First-principles data

With HSE, we obtain for a nearest-neighbor Oᵢ–Al_Ga pair in indium gallium zinc oxide (P2/m) (cation-ordered supercell, global-minimum configuration found per charge state) (remark: not checked against measurements) a trace of the relaxation volume tensor for q = +2, EF at the VBM of 13.2 Å³, a trace of the relaxation volume tensor for q = +2, EF at the CBM of 20.6 Å³, a dE_f/dε_∥ ((001) biaxial strain, tension positive, charge state +2, EF = E_VBM) of 52 meV/% and a rate of change of formation energy with axial tensile strain, stress applied along [100] only, charge +2, electron chemical potential at the valence band maximum of -78 meV/%.
With ωB97M-V//ωB97X-D3(BJ), we obtain for the gas-phase dissociation Si(allyl)F3⁺ → Si(allyl)F2 + F⁺ (remark: not checked against measurements) a 0 K dissociation energy of 14.69 eV.
Calculations on an In_Mg center in rutile magnesium difluoride (P4₂/mnm) with r²SCAN yield a QTAIM charge of the In atom with the defect in the +1 charge state of 2.23 e, a QTAIM charge of the In atom with the defect in the 0 charge state of 1.66 e and a QTAIM charge of the In atom with the defect in the -1 charge state of 0.98 e.
With RPBE-D3(0) on r2SCAN+rVV10 geometries, we obtain for one Cl2 molecule on free-standing monolayer h-BN with a ten-atom hole (two fused rings) whose 8 rim atoms each carry one H (the relaxed defect's two sides differ, and one is called the upper) (remark: r2SCAN+rVV10 missed its lab check on the few such cases measured; the molecule can also react with the sheet; partly strain, at r2SCAN+rVV10's lattice constant; only a gas that has settled in a well meets a barrier) an energy at the translocation transition state relative to the isolated gas species and membrane of -0.071 eV.
With HSE, we obtain for fluorine substituting for oxygen in amorphous Ga₂O₃ (at an O site with original Ga–O bond lengths of 1.82, 1.84 and 1.89 Å, EF at the CBM, referenced to ½F₂ and ½O₂) (remark: a learned potential made the glass; not checked against measurements; one site in one model) a defect formation energy E^f[X^q] for q = +1 of 0.70 eV.
With DD-r2SCAN, we obtain for Ag on Ga's site in wurtzite GaN (P63mc) (net spin 3 μB at charge +1 and 2 μB at charge 0) (remark: such values missed their lab check) a reorganisation energy λ for q = +1, starting at the q = 0 equilibrium geometry of 0.36 eV, a Huang–Rhys factor on the q = +1 potential energy surface, starting from the q = 0 structure of 8.4, an effective harmonic phonon energy of the q = +1 potential energy curve in the +1/0 configuration coordinate diagram of 33 meV, a reorganisation energy λ for q = 0, starting at the q = +1 equilibrium geometry of 0.38 eV, a Huang–Rhys factor on the q = 0 potential energy surface, starting from the q = +1 structure of 8.5 and an effective harmonic phonon energy of the q = 0 potential energy curve in the +1/0 configuration coordinate diagram of 35 meV.
With one-shot HSE06 on r2SCAN+rVV10 orbitals and geometries, we obtain for a Pca2_1 HfO₂ (101) slab in vacuum (12 cation layers) (P along [001], double-sided H₂O adsorption (3 per face) with 1 H⁺ removed at P+ and re-adsorbed at P−, all per 36 Å² cell) (remark: not checked against measurements) a surface energy per unit area (mean of both faces, relative to the crystal and free H2O at 0 K) of -0.06 J m-2, an E_rel w.r.t. monoclinic P21/c bulk and H₂O(g) at 0 K of 60.0 meV per cation, an energy of the parent bulk crystal relative to the bulk monoclinic (P21/c) phase of 71.9 meV per cation and a H₂O uptake energy per cell with respect to the clean slab (negative values favor uptake) of -9.611 eV.
Calculations on the gas-phase electron-impact dissociative ionization NbF₅(PH₃) + e⁻ → PH₃⁺ + NbF₅ + 2e⁻ with PBE0-D3(BJ)//ωB97X-D3(BJ) (remark: not checked against measurements) yield an Eth (thermochemical, 0 K) of 10.21 eV.
With RPBE//rev-vdW-DF2, we obtain for Mo(321) slab with adsorbed atomic H (remark: the same calculation in rev-vdW-DF2 missed its lab check) an E_f [reference species: H₂(g)] of -0.69 eV.
Calculations on the nearest metal to an H on metal at an O vacancy holding one H (charge -1; with two electrons trapped on metals) in amorphous oxide of Ga and Zn in the atomic ratio 1:5 with r2SCAN ΔSCF (remark: not checked against measurements; a learned potential made the glass; without the cell's charged background, about 0.2 eV higher per unit of positive charge; some sites may ionize in a larger cell; most sites are probably less stable than at charge +1) yield an average Zn 2p binding energy shift for 5 sites occupied by Zn, with respect to the Zn average in the defect-free film of 0.08 eV, a Zn 2p binding energy minus its mean value in the defect-free film (minimum over 5 Zn sites) of -0.25 eV and a XPS binding-energy shift of Zn 2p from the zinc average in the defect-free film (highest value among 5 sites where the probed atom is Zn) of 0.46 eV.
Calculations on the reaction Si2H6* → 2 SiH3* on Si-terminated NiSi2(111) precovered with 3.3 acac per nm² (1.54 nm² cell, acac: acetylacetonate) with RPBE//rev-vdW-DF2 yield an activation energy from the adsorbed reactant of 2.48 eV, an ETS − E(separately adsorbed products) of 2.23 eV and a transition-state energy referenced to the vapour-phase reactant of 2.44 eV.
Calculations on a regular Hf-O bond near the interface of amorphous HfO2 on monolayer WSe2 (2.4 Å into the amorphous HfO2 from interface 1, total charge 0, reaction: Hf-O + H2O → Hf-OH + H-O) with HSE06+D3(BJ) (remark: one path at one site in one model; the end is hardly a minimum; the products have a lower arrangement; not checked against measurements) yield a formation energy of the final state from the neutral site and gas-phase H₂O of 0.20 eV.
Calculations on the elementary step CH₂* + * → CH* + H* on Ru(101̄1) with optB88-vdW//rev-vdW-DF2 (remark: not checked against measurements) yield an energy of reaction with all species adsorbed separately of -0.86 eV.
Calculations on the second intermediate in the aqueous cleavage of the Si-Si bond of SiH-Si across the dimer of a nine-atom cage cut from Si(100) and capped with H (a cluster model of silicon) by HF2⁻ (3 further explicit waters, etchant at 1 mol/L, associative path; at this point: with the bond broken and a new group on the center) with B3LYP-D4/C-PCM yield a Si-Si bond distance (bond to the leaving group) of 4.059 Å, a d(Si–F) of the new bond of 1.665 Å and an angle between the newly formed bond and the leaving-group bond of 155 °.
With scalar-relativistic r2SCAN, we obtain for an isolated pair of neutral Xe and Au atoms (lowest electronic state found, spin-unrestricted) a 2M_S at R = 1.6 Å of 1, a 2M_S at R = 1.8 Å of 1, a 2M_S at R = 2 Å of 1, a 2M_S at R = 2.2 Å of 1, a 2M_S at R = 2.4 Å of 1 and a 2M_S at R = 2.6 Å of 1.
Calculations on the etch step (*Si)3Si(CH3) + HF(g) → (*Si)2SiF(CH3) + *SiH (HF breaking the Si-Si back bond) on Si(111), with one CH3 on each top Si atom (1.15 nm² cell) with r2SCAN+rVV10 (remark: its k-points omit Γ, so the gap may be too wide) yield an E_HOMO (slab, before reaction, vs. vacuum) of -4.10 eV and a position of the slab's lowest empty level prior to reaction, with the vacuum level set to zero of -2.71 eV.
Calculations on the band of the antisymmetric deformation of CH3 bonded to N (the higher in wavenumber of 2 such; 2 modes per cell) at the reacting site after the step SiMe3(NMe2) → SiMe3* + NMe2* on bare AlN(10-10) (0.9 nm² supercell) with GGA-PBEsol (remark: the product may have lower forms) yield a harmonic vibrational frequency (intensity-weighted average) of 1426 cm-1.
Calculations on the F-43m InAs host with tellurium incorporated at 3.7% of the arsenic lattice positions (6.6×10²⁰ cm⁻³) (periodically arranged neutral impurities, cell dimensions from r2SCAN+rVV10 for the undoped crystal, no spin-orbit interaction) with LAK on r2SCAN geometries (remark: the same calculation in HSE06 missed its lab check; the sampled k-points may miss some valleys) yield a Fermi level relative to the valence band maximum of 1.809 eV, an energy upshift ΔE of the fundamental absorption edge of 1.341 eV, an optical (conductivity) effective mass of electrons of 0.254 m_0 and an unscreened plasma frequency of 1.89 eV.
Calculations on the gas-phase reaction Ti(MeCp)(NMe2)3 → Ti(MeCp)H(NMe2)2 + MeN=CH2 with r2SCAN-D4//PBE0-D3(BJ) (remark: not checked against measurements) yield a reaction enthalpy at 298 K of 178.2 kJ/mol.
With rev-vdW-DF2//r2SCAN+rVV10, we obtain for the reaction O-H* + HfCp2Me2 → O-Hf(C5H5)2Me* + CH4 (HfCp2Me2 = bis(cyclopentadienyl)dimethylhafnium) on methylated amorphous SiO₂ with 2.8 × 10¹⁴ Si-CH₃/cm² and 1.4 × 10¹⁴ OH/cm² (SiOCH model) (1.45 nm² surface unit cell) (remark: r2SCAN+rVV10 missed its lab check on barriers; one patch of a glass that a learned potential made; the slab may have a lower form) a ΔE‡ (from the adsorbed state) of 0.42 eV and a transition-state energy referenced to the reactants at infinite separation of -0.25 eV.
With HSE06 + Boltzmann transport with a constant mean free path, we obtain for YPt₂Si₂ (I4/mmm) (r2SCAN-relaxed structure) (remark: not checked against measurements) a transverse orbital magnetoresistance Δρ/ρ at Bλ = 100 T nm (averaged over three axes) of 0.90 %, a transverse orbital magnetoresistance Δρ/ρ at Bλ = 1000 T nm (averaged over three axes) of 30 %, an orbital LMR at B × MFP = 100 T nm (mean of three axes) of 0.32 % and an orbital LMR at B × MFP = 1000 T nm (mean of three axes) of 11 %.
With r²SCAN, we obtain for substitutional F on the O site in amorphous In-Ga-O (In:Ga = 1:5) (O site originally coordinated by two Ga at 1.84 and 1.87 Å and one In at 2.09 Å) (remark: a learned potential made the glass; not checked against measurements; one site in one model; in a larger cell the conduction band may take its electrons; includes a lasting rearrangement of the glass) a (+/−) level's depth below the conduction band minimum of -0.61 eV.
With HSE, we obtain for a V_Zn center in zincite (zinc monoxide) (charge -1, spin 1/2, about Cs symmetry, nucleus: Zn with 4 O at 1.94 to 2.00 Å, 2.0 Å from the atom with the most spin, mean of 2 alike) (remark: the isotropic part lacks core polarization) an isotropic hyperfine coupling constant of ⁶⁷Zn of -18.4 MHz and an axial hyperfine parameter b(⁶⁷Zn) (where A∥ = a + 2b) of -1.69 MHz.
Calculations on the reaction Si-O + H2 → Si-H + H-O of one molecule with one Si-O bond in methylated silica glass (SiCOH) with three Si atoms per methyl group (simulation cell Si₃₀C₁₀O₅₅H₃₀) (single site chosen for low product energy, bond length: 1.63 Å, attacked Si coordination: 3 O + 1 C, leaving O coordination: 2 Si, bond angle at that O: 145°) with PBE0-D3(BJ) on r2SCAN+rVV10 geometries (remark: the glass is a bond-switching model) yield a calculated Eg(Γ) before the molecule arrives of 7.95 eV, a calculated Γ–Γ gap of the periodic cell at the reactant-complex geometry of 8.00 eV, a calculated E_LUMO − E_HOMO at Γ for the TS cell of 6.97 eV and a calculated Eg(Γ) of the product cell of 7.84 eV.